RPBE//rev-vdW-DF2 predicts that the elementary step Ru(cyclo[CCHCHCHCH])(C2H5)(CO)2(ads) → Ru(C2H5)(CO)2(ads) + cyclo[CCHCHCHCH](ads) on the Ru(10-11) surface (remark: a ligand is bound by another atom than usual; an adsorbate's ring lies on the surface, and has nearly left its metal) has an activation barrier from the adsorbed reactant of 0.63 eV. RPBE//rev-vdW-DF2 gives the reaction Rh(cyclo[CCH2CH2CHCHCH2CH2CH])(acac)* → Rh(acac)* + cyclo[CCH2CH2CHCHCH2CH2CH]* on Rh(100) (acac: acetylacetonate) (remark: a much lower path may exist; DFT didn't follow the whole path) an activation barrier from the adsorbed reactant of 1.62 eV. optB88-vdW//rev-vdW-DF2 predicts that breakdown of MoO(CH2CHCH2) already adsorbed on molybdenum (111) into MoO* and CH2CHCH2* (remark: the same calculation in rev-vdW-DF2 missed its lab check; DFT didn't follow the whole path) has an activation barrier from the adsorbed reactant of 0.53 eV. r2SCAN+rVV10//rev-vdW-DF2 predicts that the reaction MeCpH* → (MeCp)* + H* on Ir(100) (MeCpH: 1-methylcyclopentadiene) (remark: the same calculation in rev-vdW-DF2 missed its lab check) has an activation barrier from the adsorbed reactant of 0.27 eV and an energy of the transition state relative to the gas-phase reactant of -3.23 eV.